First-principles data

MoOCl4 adsorbed on (101)-oriented α-cristobalite SiO2 capped with 4.9 OCH3 per nm² of surface (supercell area of 1.63 nm²) was studied in rev-vdW-DF2//r2SCAN+rVV10 (remark: not checked against measurements), where its ΔE_ads for the molecularly adsorbed state (negative = stable) equals -0.50 eV.
Within r2SCAN+rVV10, RuO4 adsorbed on a full inhibitor layer of butyltrihydroxysilane (bound by Si(nBu)(OH)3 → SiC4H11O3* + ½ H2; 5.6 per nm²), less one molecule per cell, on bare TiN(100) (1.78 nm² cell) (remark: its electronic state is in doubt; the adsorbed precursor is ionized, so this holds only at about one per cell) is found to have a nearest-neighbour distance from the molecule's O to inhibitor H of 1.51 Å, a precursor Ru height relative to the top of the undisturbed layer (highest heavy atom) of -2.1 Å and a net Bader charge of the adsorbed molecule of -0.84 e.